Simulation summary

transition-state theory on r2SCAN+rVV10 (no better than guessing on published processes) predicts that the initial uptake of tricarbonyl(trimethylenemethane)ruthenium after the inhibitor ethanol (100 Pa; a layer with a one-molecule gap in each cell wherever it stays) on Cu2O(100) with 5.6 bridging OH per nm² (a model of copper's native oxide) versus amorphous SiO2 with 4.1 OH per nm² (precursor at 10 Pa) (remark: this method missed its lab check on sticking probabilities; first steps on ideal surfaces, not a film's selectivity; one patch of a glass that a learned potential made; the limits are for a further step that takes 1 s or no time; the reference surface relaxed to a lower form; the slab has a lower form; this approach missed its lab check on selectivity; uptake on oxidised Cu may be too low) has a lower limit of log10 of the uptake rate on oxidised Cu over that on SiO2 (150 °C) of -18.2, a lower limit of log10 of the uptake rate on oxidised Cu over that on SiO2 (250 °C) of -14.7, a lower limit of log10 of the uptake rate on oxidised Cu over that on SiO2 (350 °C) of -12.2, a upper limit of log10 of the uptake rate on oxidised Cu over that on SiO2 (150 °C) of -12.7, a upper limit of log10 of the uptake rate on oxidised Cu over that on SiO2 (250 °C) of -8.6 and a upper limit of log10 of the uptake rate on oxidised Cu over that on SiO2 (350 °C) of -5.0.